Simulation summary

With r2SCAN, we obtain for the (010) surface of CsKPt2O4 (space group Amm2) (10.2 Å film) an average nearest-neighbor distance of 2.168 Å, a slab thickness d between the centres of the outermost atoms of 8.022 Å and a minimum atomic pair distance r_min of 1.954 Å.

Calculations on a neutral Au vacancy (site 2 of 2) in monoclinic Sr2Au6AgZn (space group C2/m, No. 12) (30-atom cell, from the pure elements) with PBEsol yield a ΔEf of 0.98 eV.

Calculations on the (110) surface of ScPdNiGa (space group F-43m) (4.3 Å film) with PBEsol yield a work function of 3.66 eV.

Calculations on neutral Zr on the Hf site in trigonal Hf2ZrC2N (space group P-3m1, No. 164) (24-atom cell, from the pure elements) with PBEsol yield a ΔEf of 0.07 eV.

With v2-sregTM, we obtain for tetragonal RhPt (space group P4/nmm, No. 129) a density of states within about 0.4 eV of the Fermi energy of 1.477 states/eV per atom.

With r2SCAN, we obtain for neutral In on the As site (site 1 of 2) in orthorhombic In4NAs3 (space group Amm2, No. 38) (32-atom cell, from the pure elements) a ΔEf of 1.68 eV.

With vdW-DF2, we obtain for monoclinic La4AlSbS2 (space group P2/m, No. 10) a calculated energy gap of 0.00 eV.

Calculations on a (11-20) slab of hexagonal Zr4C2SbS (space group P-6m2, No. 187) (8.5 Å film) with vdW-DF2 yield a calculated energy gap of 0.00 eV.

Calculations on a 2D form of monoclinic NiC4N2H8O4 (space group C2/m, No. 12) (2 layers) with PBEsol+DMFT yield a long-time d-shell moment in the paramagnet (maximum over sites) of 1.854 Bohr magnetons and a largest instantaneous d-shell moment m_inst of 1.895 Bohr magnetons.

Calculations on the (010) surface of PbSnSSe (space group Cm) (10.6 Å film) with PBEsol yield a conduction band minimum below the vacuum level of 4.01 eV.

Calculations on a Cd-for-Co substitution in CsCl-type CoAl (1 in 16) with TM yield a density of states within about 0.4 eV of the Fermi energy of 0.430 states/eV per atom, a spin polarization ratio near the Fermi energy of 36.10 %, a net μ_spin per cell of 3.89 Bohr magnetons and a highest spin magnetic moment among all atomic sites of 0.381 Bohr magnetons.

With r2SCAN, we obtain for a (10-10) slab of hexagonal ScPtNiGa (space group P6_3mc, No. 186) (3.6 Å film) a calculated energy gap of 0.00 eV.